Compound  Case  Method  Remark  Result
aqueous oxidation of the Si-Si bond of SiH-Si under the dimer of a nine-atom cage cut from Si(100) and capped with H (a cluster model of silicon) by H2O2  3 further explicit waters, etchant at 1 mol/L, multistep oxidation  ωB97M-V/C-PCM//B3LYP-D4  this method missed its lab check  ΔG of the reactant complex vs. separated reactants (25 °C) 31.1 kJ mol⁻¹; ΔG(INT) vs. separated reactants (bond intact, 25 °C) 105.7 kJ mol⁻¹; TS2 free energy at 25 °C referenced to infinitely separated reactants (Si-O bond making, Si-Si and O-O bond breaking, 2 H transfers) 138.2 kJ mol⁻¹; G(product complex) − G(separated reactants) at 25 °C -447.7 kJ mol⁻¹
Si nitride Si-N bond cleavage by OH⁻ (Si(OH)₃-N(SiH₃)₂ cluster, aqueous phase)  3 further explicit waters, etchant at 1 mol/L, associative path  PBE0-D3(BJ)/SMD//B3LYP-D4  this method missed its lab check  ΔG of the reactant complex vs. separated reactants (25 °C) -21.7 kJ mol⁻¹; ΔG at 25 °C from the separated reactants to the first transition state (Si–O bond formation with hydrogen transfer) 50.8 kJ mol⁻¹; Gibbs free energy of the intermediate (adduct) relative to the separated reactants at 25 °C 21.7 kJ mol⁻¹; free-energy change from the separated reactants to the second transition state (Si–N bond scission accompanied by hydrogen transfer) at 25 °C 53.8 kJ mol⁻¹; G(product complex) − G(separated reactants) at 25 °C -35.5 kJ mol⁻¹
Si–Si bond-breaking reaction in H2O solution between HF and an edge SiF₂-Si unit of the H-saturated Si10 cage representing a silicon (100) facet  3 further explicit waters, etchant at 1 mol/L, associative path  r2SCAN-D4/SMD//B3LYP-D4  this method missed its lab check  ΔG of the reactant complex vs. separated reactants (25 °C) 31.8 kJ mol⁻¹; Gibbs free energy of the intermediate (adduct) relative to the separated reactants at 25 °C 19.9 kJ mol⁻¹; ΔG‡ of TS2 for Si–Si scission with 2 H transfers at 25 °C, measured from the separated reactants 53.6 kJ mol⁻¹; G(product complex) − G(separated reactants) at 25 °C -72.2 kJ mol⁻¹
the aqueous cleavage of the Si-Si bond of SiH(SiH3)2-SiH3 (a cluster model of silicon) by water (helped by F⁻)  3 further explicit waters, etchant at 1 mol/L, associative path  PBE0-D3(BJ)/SMD//B3LYP-D4  this method missed its lab check  ΔG of the reactant complex vs. separated reactants (25 °C) 30.0 kJ mol⁻¹; first transition-state Gibbs energy referenced to infinitely separated reactants (silicon–oxygen bond formation and 2 hydrogen transfers, 25 °C) 108.8 kJ mol⁻¹; ΔG of the first intermediate (adduct) vs. separated reactants at 25 °C 94.5 kJ mol⁻¹; free energy of the Si–Si cleavage transition state TS2 at 25 °C relative to the reactants at infinite separation 121.3 kJ mol⁻¹; second-intermediate free energy referenced to the free reactants (bond broken, entering group bonded to the centre, 25 °C) 109.7 kJ mol⁻¹; Gibbs free energy of TS3 (3 H transfers) relative to the separated reactants at 25 °C 106.2 kJ mol⁻¹
the aqueous cleavage of the Si-N bond of Si(OSi(OH)3)(OH)2-NHSiH3 (a cluster model of nitride with silica on it) by water (helped by H3PO4)  3 further explicit waters, etchant at 1 mol/L, associative path  ωB97M-V/C-PCM//B3LYP-D4  this method missed its lab check  ΔG of the reactant complex vs. separated reactants (25 °C) 14.0 kJ mol⁻¹; Gibbs free energy of the first transition state (Si-O bond formation) relative to the separated reactants at 25 °C 37.7 kJ mol⁻¹; Gibbs free energy of the intermediate (adduct) relative to the separated reactants at 25 °C 22.4 kJ mol⁻¹; free-energy change from the separated reactants to the second transition state (Si–N bond scission accompanied by hydrogen transfer) at 25 °C 33.9 kJ mol⁻¹; G(product complex) − G(separated reactants) at 25 °C -42.1 kJ mol⁻¹
HF-induced splitting of SiH₃-SnH₃ (SiGeSn model cluster) at its Si–Sn bond under aqueous conditions  3 further explicit waters, etchant at 1 mol/L, associative path  r2SCAN-D4/SMD//B3LYP-D4  this method missed its lab check  ΔG of the reactant complex vs. separated reactants (25 °C) 30.7 kJ mol⁻¹; first transition-state Gibbs energy referenced to infinitely separated reactants (silicon–fluorine bond formation and 2 hydrogen transfers, 25 °C) 56.2 kJ mol⁻¹; ΔG of the first intermediate (adduct) vs. separated reactants at 25 °C 56.9 kJ mol⁻¹; second-intermediate free energy referenced to the free reactants (bond broken, entering group bonded to the centre, 25 °C) 57.8 kJ mol⁻¹; Gibbs free energy of TS3 (2 H transfers) relative to the separated reactants at 25 °C 59.7 kJ mol⁻¹; G(product complex) − G(separated reactants) at 25 °C -24.9 kJ mol⁻¹
the aqueous cleavage of the Si-Si bond of SiH(SiH3)2-SiH3 (a cluster model of silicon) by water (helped by H3PO4)  3 further explicit waters, etchant at 1 mol/L, associative path  ωB97M-V/C-PCM//B3LYP-D4  this method missed its lab check  ΔG of the reactant complex vs. separated reactants (25 °C) 35.5 kJ mol⁻¹; Gibbs free energy of the intermediate (adduct) relative to the separated reactants at 25 °C 156.8 kJ mol⁻¹; Gibbs free energy of TS2 (Si–Si cleavage and H transfer) relative to the separated reactants at 25 °C 171.3 kJ mol⁻¹; G(product complex) − G(separated reactants) at 25 °C -18.6 kJ mol⁻¹
wet-etch step in which aqueous HF and H₃O⁺ together break the Si-O bond of SiH(OSiH₃)₂-OSiH₃ (a cluster representing HSQ)  3 further explicit waters, etchant at 1 mol/L, its parts already together, associative path  PBE0-D3(BJ)/SMD//B3LYP-D4  this method missed its lab check  ΔG of the reactant complex vs. separated reactants (25 °C) 35.1 kJ mol⁻¹; first transition-state Gibbs energy referenced to infinitely separated reactants (silicon–fluorine bond formation and 3 hydrogen transfers, 25 °C) 80.3 kJ mol⁻¹; ΔG of the first intermediate (adduct) vs. separated reactants at 25 °C 56.9 kJ mol⁻¹; relative free energy at 25 °C of the adduct formed as the second intermediate, with the sum of the isolated reactants set to zero 58.1 kJ mol⁻¹; G(product complex) − G(separated reactants) at 25 °C 25.5 kJ mol⁻¹
H₂O₂-mediated W–O bond scission in the WO₃ model cluster WO₂(OH)-OWO₂OH in water without cleavage of the etchant's O–O bond  3 further explicit waters, etchant at 1 mol/L, a path on which the metal first binds the new group  ωB97M-V/C-PCM//B3LYP-D4  this method missed its lab check; includes the metal's uptake of water; the metal may hold too few waters; forms with a further bridge, which can be much lower, were left out  ΔG of the reactant complex vs. separated reactants (25 °C) -55.0 kJ mol⁻¹; Gibbs free energy of the first transition state (W-O bond formation) relative to the separated reactants at 25 °C -15.6 kJ mol⁻¹; Gibbs free energy of the first intermediate (bond intact, new non-water ligand on the metal) relative to the separated reactants at 25 °C -45.0 kJ mol⁻¹; TS2 free energy referenced to the free reactants (H-transfer step, T = 25 °C) 6.4 kJ mol⁻¹; second-intermediate free energy referenced to the free reactants (bond not yet broken, entering group other than water bonded to the metal, 25 °C) -5.1 kJ mol⁻¹; Gibbs free energy change from the isolated reactants to transition state 3 (tungsten–oxygen bond scission) at 25 °C 23.8 kJ mol⁻¹
reaction of the HF₂⁻ anion with TaO(OH)₂–OTaO(OH)₂ (model compound for Ta₂O₅) that cleaves the Ta–O linkage in water  3 further explicit waters, etchant at 1 mol/L, a path on which the metal first binds the new group  PBE0-D3(BJ)/SMD//B3LYP-D4  this method missed its lab check; includes the metal's uptake of water; the metal may hold too few waters; forms with a further bridge, which can be much lower, were left out  ΔG of the reactant complex vs. separated reactants (25 °C) -30.6 kJ mol⁻¹; ΔG at 25 °C from the separated reactants to the first transition state (Ta–F bond formation with hydrogen transfer) -15.4 kJ mol⁻¹; Gibbs free energy of the first intermediate (bond intact, new non-water ligand on the metal) relative to the separated reactants at 25 °C -78.5 kJ mol⁻¹; Gibbs free energy ΔG at 25 °C of the second transition state, in which the Ta–F bond forms and hydrogen is transferred, referenced to infinitely separated reactants -62.5 kJ mol⁻¹; second-intermediate free energy referenced to the free reactants (bond not yet broken, entering group other than water bonded to the metal, 25 °C) -127.2 kJ mol⁻¹; Gibbs free energy of TS3 (2 H transfers) relative to the separated reactants at 25 °C -74.0 kJ mol⁻¹
the aqueous cleavage of the Si-O bond of Si(CH2NH2)(OH)2-OSiH3 (a cluster model of a low-k film or a silane's monolayer) by OH⁻  3 further explicit waters, etchant at 1 mol/L, associative path  LC-ωPBE-D3(BJ)/SMD//B3LYP-D4  this method missed its lab check  ΔG of the reactant complex vs. separated reactants (25 °C) -32.6 kJ mol⁻¹; ΔG at 25 °C from the separated reactants to the first transition state (Si–O bond formation with hydrogen transfer) 31.1 kJ mol⁻¹; Gibbs free energy of the intermediate (adduct) relative to the separated reactants at 25 °C -2.9 kJ mol⁻¹; Gibbs free energy of TS2 (Si–O bond cleavage) relative to the separated reactants at 25 °C 15.4 kJ mol⁻¹; G(product complex) − G(separated reactants) at 25 °C -21.4 kJ mol⁻¹
Si(OSiH₃)₃–CH₃ + NH₂O⁻(aq) (Si–C cleavage, low-k SiCOH cluster model)  3 further explicit waters, etchant at 1 mol/L, associative path  ωB97M-V/SMD//B3LYP-D4  this method missed its lab check  ΔG of the reactant complex vs. separated reactants (25 °C) 34.1 kJ mol⁻¹; Gibbs free energy of the first transition state (Si-O bond formation) relative to the separated reactants at 25 °C 57.2 kJ mol⁻¹; ΔG of the first intermediate (adduct) vs. separated reactants at 25 °C 25.5 kJ mol⁻¹; free energy of the second transition state (formation of the Si–O bond) relative to the isolated reactants at 25 °C 66.9 kJ mol⁻¹; relative free energy at 25 °C of the adduct formed as the second intermediate, with the sum of the isolated reactants set to zero 56.9 kJ mol⁻¹; Gibbs energy of the third transition state relative to the separated reactants (Si-C breaks and H transfer, 25 °C) 121.7 kJ/mol
oxidation of the Ge–Sn bond in the GeSn cluster model GeH₂(OH)-SnH₃ by H₂O₂ in aqueous solution  3 further explicit waters, etchant at 1 mol/L, one-step oxidation  PBE0-D3(BJ)/SMD//B3LYP-D4  this method missed its lab check  ΔG of the reactant complex vs. separated reactants (25 °C) 17.1 kJ mol⁻¹; Gibbs energy of the transition state relative to the separated reactants (Ge-O forms, Sn-O forms, Ge-Sn breaks, O-O breaks and 2 H transfers, 25 °C) 126.4 kJ/mol; G(product complex) − G(separated reactants) at 25 °C -334.3 kJ mol⁻¹
aqueous cleavage of the As-O bond of As(OH)2-OAs(OH)2 (a cluster model of the native oxide of a III-V compound of As) by F⁻  3 further explicit waters, etchant at 1 mol/L, associative path  PBE0-D3(BJ)/SMD//B3LYP-D4  this method missed its lab check  ΔG of the reactant complex vs. separated reactants (25 °C) 9.5 kJ mol⁻¹; Gibbs free energy of the intermediate (adduct) relative to the separated reactants at 25 °C 54.9 kJ mol⁻¹; Gibbs free energy of TS2 (As–O bond cleavage) relative to the separated reactants at 25 °C 62.0 kJ mol⁻¹; G(product complex) − G(separated reactants) at 25 °C 29.8 kJ mol⁻¹
F⁻-mediated splitting of SiH₂(OH)-SnH₃ (SiGeSn model cluster) at its Si–Sn bond under aqueous conditions  3 further explicit waters, etchant at 1 mol/L, direct path with no adduct  PBE0-D3(BJ)/SMD//B3LYP-D4  this method missed its lab check  ΔG of the reactant complex vs. separated reactants (25 °C) 19.5 kJ mol⁻¹; ΔG‡ of the first step (concerted Si–F formation and Si–Sn cleavage) measured from the separated reactants at 25 °C 50.8 kJ mol⁻¹; relative Gibbs energy ΔG of the intermediate (bond cleaved, incoming group bound to the central atom, 25 °C, separated reactants as zero) -10.1 kJ mol⁻¹; TS2 free energy referenced to the free reactants (H-transfer step, T = 25 °C) 18.7 kJ mol⁻¹; G(product complex) − G(separated reactants) at 25 °C -34.7 kJ mol⁻¹
the aqueous cleavage of the Ge-O bond of GeCl2(OH)-OGeH3 (a cluster model of GeO2) by F⁻  3 further explicit waters, etchant at 1 mol/L, associative path  PBE0-D3(BJ)/SMD//B3LYP-D4  this method missed its lab check  ΔG of the reactant complex vs. separated reactants (25 °C) 16.4 kJ mol⁻¹; Gibbs free energy of the first transition state (Ge-F bond formation) relative to the separated reactants at 25 °C 31.7 kJ mol⁻¹; ΔG of the first intermediate (adduct) vs. separated reactants at 25 °C -0.8 kJ mol⁻¹; free energy of the second transition state (formation of the Ge–O bond) relative to the isolated reactants at 25 °C 21.8 kJ mol⁻¹; relative free energy at 25 °C of the adduct formed as the second intermediate, with the sum of the isolated reactants set to zero 15.4 kJ mol⁻¹; Gibbs free energy of TS3 (3 H transfers) relative to the separated reactants at 25 °C 36.7 kJ mol⁻¹
Hf–O bond cleavage by F⁻ in the hafnium silicate cluster model HfF₃-OSi(OH)₃ in aqueous solution  3 further explicit waters, etchant at 1 mol/L, a path on which the metal first binds the new group  r2SCAN-D4/SMD//B3LYP-D4  this method missed its lab check; includes the metal's uptake of water; the metal may hold too few waters; forms with a further bridge, which can be much lower, were left out  ΔG of the reactant complex vs. separated reactants (25 °C) -102.3 kJ mol⁻¹; Gibbs free energy of the first transition state (Hf-F bond formation) relative to the separated reactants at 25 °C -65.2 kJ mol⁻¹; Gibbs free energy of the first intermediate (bond intact, new non-water ligand on the metal) relative to the separated reactants at 25 °C -122.9 kJ mol⁻¹; Gibbs energy ΔG at 25 °C of transition state 2 (2 hydrogen transfers) referenced to infinitely separated reactants -97.4 kJ mol⁻¹; second-intermediate free energy referenced to the free reactants (bond not yet broken, entering group other than water bonded to the metal, 25 °C) -99.0 kJ mol⁻¹; G(product complex) − G(separated reactants) at 25 °C -104.9 kJ mol⁻¹
Ge–Ge bond scission by aqueous HF₂⁻ in Ge(GeH₃)(SiH₃)(OH)-GeH₃ (SiGe cluster model)  3 further explicit waters, etchant at 1 mol/L, direct path with no adduct  PBE0-D3(BJ)/SMD//B3LYP-D4  this method missed its lab check  ΔG of the reactant complex vs. separated reactants (25 °C) 21.8 kJ mol⁻¹; Gibbs energy of the first intermediate relative to the separated reactants (with the bond broken and a new group on the center, 25 °C) 120.0 kJ/mol; TS2 free energy at 25 °C referenced to infinitely separated reactants (Ge-F bond forming, 3 H transfers) 151.2 kJ mol⁻¹; second-intermediate free energy referenced to the free reactants (bond broken, entering group bonded to the centre, 25 °C) 140.3 kJ mol⁻¹; Gibbs free energy of TS3 (2 H transfers) relative to the separated reactants at 25 °C 148.9 kJ mol⁻¹; G(product complex) − G(separated reactants) at 25 °C 36.2 kJ mol⁻¹
H₃PO₄-induced splitting of Ti(OH)₃-OTi(OH)₃ (TiO₂ model cluster) at its Ti–O bond under aqueous conditions  3 further explicit waters, etchant at 1 mol/L, a path on which the metal first binds the new group  LC-ωPBE-D3(BJ)/SMD//B3LYP-D4  this method missed its lab check; includes the metal's uptake of water; the metal may hold too few waters; forms with a further bridge, which can be much lower, were left out  ΔG of the reactant complex vs. separated reactants (25 °C) -3.1 kJ mol⁻¹; Gibbs free energy of the first transition state (Ti-O bond formation) relative to the separated reactants at 25 °C 5.9 kJ mol⁻¹; Gibbs free energy of the first intermediate (bond intact, new non-water ligand on the metal) relative to the separated reactants at 25 °C -28.5 kJ mol⁻¹; free energy of the second transition state (formation of the Ti–O bond) relative to the isolated reactants at 25 °C -10.2 kJ mol⁻¹; second-intermediate free energy referenced to the free reactants (bond not yet broken, entering group other than water bonded to the metal, 25 °C) -32.5 kJ mol⁻¹; Gibbs energy ΔG of transition state 3 (hydrogen transfer step) with respect to infinitely separated reactants at 25 °C 2.2 kJ mol⁻¹
Si–N bond-breaking reaction of Si(NH₂)₂(OH)-NHSiH₃ (a cluster representing silicon nitride) with HF and acetic acid in water  3 further explicit waters, etchant at 1 mol/L, its parts already together, associative path  r2SCAN-D4/SMD//B3LYP-D4  this method missed its lab check  ΔG of the reactant complex vs. separated reactants (25 °C) -25.5 kJ mol⁻¹; Gibbs free energy of the first transition state (Si-F bond formation) relative to the separated reactants at 25 °C -4.6 kJ mol⁻¹; ΔG of the first intermediate (adduct) vs. separated reactants at 25 °C -55.4 kJ mol⁻¹; relative free energy at 25 °C of the adduct formed as the second intermediate, with the sum of the isolated reactants set to zero -74.4 kJ mol⁻¹; ΔG(TS3, Si–O formation) vs. separated reactants at 25 °C -42.7 kJ mol⁻¹; Gibbs free energy change for forming the third intermediate (adduct) from the isolated reactants at 25 °C -65.1 kJ mol⁻¹
Si nitride Si-N bond cleavage by HF + H₃O⁺ (Si(NHSiH₃)(NH₂)₂-NHSiH₃ cluster, water as solvent)  3 further explicit waters, etchant at 1 mol/L, its parts already together, associative path  ωB97M-V/SMD//B3LYP-D4  this method missed its lab check  ΔG of the reactant complex vs. separated reactants (25 °C) -27.9 kJ mol⁻¹; Gibbs free energy of the first transition state (Si-F bond formation) relative to the separated reactants at 25 °C -16.5 kJ mol⁻¹; ΔG of the first intermediate (adduct) vs. separated reactants at 25 °C -108.0 kJ mol⁻¹; free energy of the second transition state (formation of the Si–O bond) relative to the isolated reactants at 25 °C -59.8 kJ mol⁻¹; relative free energy at 25 °C of the adduct formed as the second intermediate, with the sum of the isolated reactants set to zero -88.3 kJ mol⁻¹; Gibbs free energy change for forming the third intermediate (adduct) from the isolated reactants at 25 °C -62.1 kJ mol⁻¹
aqueous cleavage of the Si-O bond of SiH-O at a corner of the cage Si4O6, whose other corners bear H (a cluster model of hydrogen silsesquioxane) by OH⁻  3 further explicit waters, etchant at 1 mol/L, associative path  ωB97M-V/SMD//B3LYP-D4  this method missed its lab check  ΔG of the reactant complex vs. separated reactants (25 °C) 40.0 kJ mol⁻¹; ΔG of the first intermediate (adduct) vs. separated reactants at 25 °C 32.3 kJ mol⁻¹; relative free energy at 25 °C of the adduct formed as the second intermediate, with the sum of the isolated reactants set to zero -33.0 kJ mol⁻¹; Gibbs free energy change from the isolated reactants to transition state 3 (silicon–oxygen bond scission) at 25 °C -25.6 kJ mol⁻¹; G(product complex) − G(separated reactants) at 25 °C -90.1 kJ mol⁻¹
the aqueous oxidation of the Ge-H bond of GeH(SiH3)2-H (a cluster model of SiGe) by H2O2  3 further explicit waters, etchant at 1 mol/L, one-step oxidation  ωB97M-V/C-PCM//B3LYP-D4  this method missed its lab check  ΔG of the reactant complex vs. separated reactants (25 °C) 39.5 kJ mol⁻¹; G(product complex) − G(separated reactants) at 25 °C -326.1 kJ mol⁻¹
aqueous cleavage of the Sn-O bond of Sn(OH)3-OIn(OH)2(H2O) (a cluster model of an oxide of In, Ga, Zn or Sn, such as IGZO or ITO) by HCl  3 further explicit waters, etchant at 1 mol/L, its parts already together, a path on which the metal first binds the new group  PBE0-D3(BJ)/SMD//B3LYP-D4  this method missed its lab check; includes the metal's uptake of water; the metal may hold too few waters; forms with a further bridge, which can be much lower, were left out  ΔG of the reactant complex vs. separated reactants (25 °C) -106.0 kJ mol⁻¹; Gibbs free energy of the first transition state (Sn-Cl bond formation) relative to the separated reactants at 25 °C -85.6 kJ mol⁻¹; ΔG(INT) relative to isolated reactants (bond unbroken, new metal-bound group other than H₂O, T = 25 °C) -126.6 kJ mol⁻¹; Gibbs free energy of TS2 (Sn–O bond cleavage) relative to the separated reactants at 25 °C -70.0 kJ mol⁻¹; G(product complex) − G(separated reactants) at 25 °C -88.6 kJ mol⁻¹
oxidation by aqueous peracetic acid (PAA) of the Ge–Ge bond in germanium modeled as a Ge(GeH₃)₂F–GeH₃ cluster  3 further explicit waters, etchant at 1 mol/L, one-step oxidation  r2SCAN-D4/SMD//B3LYP-D4  this method missed its lab check  ΔG of the reactant complex vs. separated reactants (25 °C) 20.7 kJ mol⁻¹; Gibbs energy of the transition state relative to the separated reactants (3 Ge-O bonds form, Ge-Ge breaks, O-O breaks and H transfer, 25 °C) 77.5 kJ/mol; G(product complex) − G(separated reactants) at 25 °C -344.8 kJ mol⁻¹
aqueous-phase hydrolysis of the Si-N linkage by H₃O⁺ in the Si(NH₂)₃-NHBH₂ cluster representing SiBN  3 further explicit waters, etchant at 1 mol/L, associative path  PBE0-D3(BJ)/SMD//B3LYP-D4  this method missed its lab check  ΔG of the reactant complex vs. separated reactants (25 °C) -25.4 kJ mol⁻¹; Gibbs free energy of the first transition state (Si-O bond formation) relative to the separated reactants at 25 °C -0.4 kJ mol⁻¹; ΔG of the first intermediate (adduct) vs. separated reactants at 25 °C -28.9 kJ mol⁻¹; Gibbs energy ΔG at 25 °C of transition state 2 (3 hydrogen transfers) referenced to infinitely separated reactants -10.7 kJ mol⁻¹; relative free energy at 25 °C of the adduct formed as the second intermediate, with the sum of the isolated reactants set to zero -81.5 kJ mol⁻¹; ΔG‡(TS3) relative to separated reactants (Si–O formation + 2 H transfers, 25 °C) -21.9 kJ mol⁻¹
Si–N scission by OH⁻(aq) at Si(NH₂)₂-NH in cyclo-Si(NH₂)₂NH(SiH₂NH)₂ (Si3N4 cluster model)  3 further explicit waters, etchant at 1 mol/L, associative path  ωB97M-V/C-PCM//B3LYP-D4  this method missed its lab check  ΔG of the reactant complex vs. separated reactants (25 °C) 35.9 kJ mol⁻¹; Gibbs free energy of the first transition state (Si-O bond formation) relative to the separated reactants at 25 °C 63.1 kJ mol⁻¹; ΔG of the first intermediate (adduct) vs. separated reactants at 25 °C 38.1 kJ mol⁻¹; TS2 free energy referenced to the free reactants (H-transfer step, T = 25 °C) 53.2 kJ mol⁻¹; relative free energy at 25 °C of the adduct formed as the second intermediate, with the sum of the isolated reactants set to zero 20.6 kJ mol⁻¹; Gibbs free energy change for forming the third intermediate (adduct) from the isolated reactants at 25 °C 82.2 kJ mol⁻¹
aqueous cleavage of the Si-O bond of Si(CH3)3-OSi(CH3)2(OSi(CH3)3) by acid hydrolysis with H3O⁺  3 further explicit waters, etchant at 1 mol/L, direct path with no adduct  ωB97M-V/C-PCM//B3LYP-D4  this method missed its lab check; probably too high, as the hydronium must stay beside the bond  ΔG of the reactant complex vs. separated reactants (25 °C) 32.7 kJ mol⁻¹; Gibbs energy of the transition state relative to the separated reactants (Si-O forms and Si-O breaks, 25 °C) 86.1 kJ/mol; G(product complex) − G(separated reactants) at 25 °C 41.2 kJ mol⁻¹
Si-Si bond cleavage in Si(OH)₃-SiH₃ (a cluster model of silicon) by F⁻ in aqueous solution  3 further explicit waters, etchant at 1 mol/L, associative path  ωB97M-V/C-PCM//B3LYP-D4  this method missed its lab check  ΔG of the reactant complex vs. separated reactants (25 °C) 4.3 kJ mol⁻¹; Gibbs free energy of the first transition state (Si-F bond formation) relative to the separated reactants at 25 °C 35.3 kJ mol⁻¹; ΔG of the first intermediate (adduct) vs. separated reactants at 25 °C 19.3 kJ mol⁻¹; free energy of the Si–Si cleavage transition state TS2 at 25 °C relative to the reactants at infinite separation 39.3 kJ mol⁻¹; second-intermediate free energy referenced to the free reactants (bond broken, entering group bonded to the centre, 25 °C) 8.3 kJ mol⁻¹; Gibbs energy ΔG of transition state 3 (hydrogen transfer step) with respect to infinitely separated reactants at 25 °C 12.8 kJ mol⁻¹
aqueous cleavage of the Si-P bond of SiH2(OH)-PH2 (a cluster model of phosphorus-doped silicon) by OH⁻  3 further explicit waters, etchant at 1 mol/L, associative path  DLPNO-CCSD(T)/CBS//B3LYP-D4 plus ωB97M-V/SMD solvation  this method missed its lab check  ΔG of the reactant complex vs. separated reactants (25 °C) -15.9 kJ mol⁻¹; Gibbs free energy of the first transition state (Si-O bond formation) relative to the separated reactants at 25 °C 49.2 kJ mol⁻¹; ΔG of the first intermediate (adduct) vs. separated reactants at 25 °C -0.3 kJ mol⁻¹; Gibbs free energy of TS2 (Si–P bond cleavage) relative to the separated reactants at 25 °C 3.4 kJ mol⁻¹; second-intermediate free energy referenced to the free reactants (bond broken, entering group bonded to the centre, 25 °C) -27.4 kJ mol⁻¹; Gibbs energy ΔG of transition state 3 (hydrogen transfer step) with respect to infinitely separated reactants at 25 °C -16.3 kJ mol⁻¹
aqueous-phase rupture of the Ti–N linkage in Ti(OH)₃-NH₂, a molecular model of surface-oxidised titanium nitride, by HF together with H₃O⁺  3 further explicit waters, etchant at 1 mol/L, its parts already together, a path on which the metal first binds the new group  ωB97M-V/C-PCM//B3LYP-D4  this method missed its lab check; includes the metal's uptake of water; the metal may hold too few waters  ΔG of the reactant complex vs. separated reactants (25 °C) -71.8 kJ mol⁻¹; first transition-state Gibbs energy referenced to infinitely separated reactants (titanium–fluorine bond formation and 2 hydrogen transfers, 25 °C) -53.5 kJ mol⁻¹; ΔG(INT) relative to isolated reactants (bond unbroken, new metal-bound group other than H₂O, T = 25 °C) -114.0 kJ mol⁻¹; free-energy change from the separated reactants to the second transition state (Ti–N bond scission accompanied by hydrogen transfer) at 25 °C -68.8 kJ mol⁻¹; G(product complex) − G(separated reactants) at 25 °C -99.7 kJ mol⁻¹
H₃O⁺-assisted cleavage of the Si–O bond by HF in water for the SiF₃-OSiF₃ cluster model of SiO₂  3 further explicit waters, etchant at 1 mol/L, its parts already together, associative path  ωB97M-V/C-PCM//B3LYP-D4  this method missed its lab check  ΔG of the reactant complex vs. separated reactants (25 °C) 45.2 kJ mol⁻¹; ΔG of the first intermediate (adduct) vs. separated reactants at 25 °C 51.4 kJ mol⁻¹; free energy of the second transition state (formation of the Si–O bond) relative to the isolated reactants at 25 °C 55.4 kJ mol⁻¹; relative free energy at 25 °C of the adduct formed as the second intermediate, with the sum of the isolated reactants set to zero 50.3 kJ mol⁻¹; Gibbs energy ΔG of transition state 3 (hydrogen transfer step) with respect to infinitely separated reactants at 25 °C 68.6 kJ mol⁻¹; Gibbs free energy change for forming the third intermediate (adduct) from the isolated reactants at 25 °C 45.1 kJ mol⁻¹